DFT results

DFT (PBEsol) predicts that AlF9Ga2 [P-3m1] (remark: doubtful: the cell and its end members may not have kept one structure) has a ΔH_mix relative to AlF3 (Pm-3m) and GaF3 (Pm-3m) of 4.177 meV per atom.